With transition-state theory on optB88-vdW//r2SCAN+rVV10, we obtain for tricarbonyl(trimethylenemethane)ruthenium adsorbed on a full inhibitor layer of diethyl disulfide (bound by Et2S2 → 2 C2H5S*; 2.5 per nm²), less one molecule per cell, on clean (0001) surface of ruthenium (1.57 nm² cell, gas at 10 Pa) (remark: not checked against measurements; with estimated vibrations) a log10 of the equilibrium site occupancy (fraction of sites) by the intact molecule at 250 °C, neglecting reactions of -0.4.

With transition-state theory on optB88-vdW//r2SCAN+rVV10, we obtain for the reaction O-H* + HfCp(NMe2)3 → O-Hf(C5H5)(NMe2)2* + HNMe2 (HfCp(NMe2)3 = (cyclopentadienyl)tris(dimethylamido)hafnium) at a full inhibitor layer of trimethoxy(phenyl)silane (bound by SiPh(OMe)3 + H* → SiC8H11O2* + CH4O; 2.5 per nm²), less one molecule per cell, on a-HfO₂ with an OH site density of 6.7 sites/nm² (1.19 nm² cell, gas at 10 Pa) (remark: not checked against measurements; a surface atom is drawn up, over an unknown barrier; an unconfirmed saddle; one patch of a glass that a learned potential made; the reference layer relaxed to a lower form; the top may be a constrained point on the way into the layer; with estimated vibrations) a log10 of net reaction events per site per second at 150 °C, disregarding competing reactions of -5.1, a log10 of net reaction events per site per second at 250 °C, disregarding competing reactions of -4.7 and a log10 of net reaction events per site per second at 350 °C, disregarding competing reactions of -4.6.

Calculations on the reaction [C4H7O2]* + HfCp(NMe2)3 → NMe2* + [C4H7O2]Hf(C5H5)(NMe2)2* (HfCp(NMe2)3 = (cyclopentadienyl)tris(dimethylamido)hafnium) at a full inhibitor layer of butanoic acid (bound by nPrCOOH → C4H7O2* + ½ H2; 6.1 per nm²) on clean (111) surface of copper (1.48 nm² cell, gas at 10 Pa) with transition-state theory on rev-vdW-DF2//r2SCAN+rVV10 (remark: not checked against measurements; a surface atom is drawn up, over an unknown barrier; from a constrained structure, not a true saddle; the final products' energy is unknown; with estimated vibrations) yield a log10 of net reaction events per site per second at 150 °C, disregarding competing reactions of -67.6, a log10 of net reaction events per site per second at 250 °C, disregarding competing reactions of -55.2 and a log10 of net reaction events per site per second at 350 °C, disregarding competing reactions of -46.7.

Calculations on the reaction O-H* + Hf(OiPr)4 → O-Hf(OiPr)3* + iPrOH (Hf(OiPr)4 = tetraisopropoxohafnium) on O-terminated TiN(111) with 1 ML O on the sites of the next N layer and H on 1/3 of the O atoms (1.62 nm² cell) with rev-vdW-DF2//r2SCAN+rVV10 (remark: not checked against measurements) yield a reaction energy with the products still adsorbed, referenced to the separated reactants of -2.41 eV, a reaction energy between isolated reactants and isolated products of -1.26 eV and a desorption energy of the gaseous by-product of 1.15 eV.

With optB88-vdW//r2SCAN+rVV10, we obtain for the reaction [C4H9S]* + Hf(MeCp)2Me2 → Me* + [C4H9S]Hf(MeCp)2Me (Hf(MeCp)2Me2 = dimethylbis(methylcyclopentadienyl)hafnium) at a full inhibitor layer of butanethiol (bound by BuSH → C4H9S* + ½ H2; 6.1 per nm²), less one molecule per cell, on clean (110) surface of tungsten (1.48 nm² cell) (remark: not checked against measurements; from a constrained structure, not a true saddle; the reference layer relaxed to a lower form) a saddle-point energy relative to the isolated reactants of 5.14 eV and an energy barrier with respect to the adsorbed state of 6.05 eV.

Calculations on bis(1-dimethylamino-2-propoxo)copper adsorbed on a full inhibitor layer of (dimethylamino)trimethylsilane (bound by SiMe3(NMe2) + H* → SiC3H9* + C2H7N; 2.8 per nm²) on a-SiO₂ with an OH site density of 4.1 sites/nm² (1.45 nm² cell) with r2SCAN+rVV10 (remark: not checked against measurements; crowded by its periodic images; one patch of a glass that a learned potential made; the slab has a lower form) yield an adsorption energy for molecular (undissociated) adsorption, negative if favourable of -0.70 eV.